Calculated properties

* InSb, thin (10-10)-oriented layer, about 12 Å thick, with Bi for the outermost Sb: HSEsol E_vac − E_CBM 3.54 eV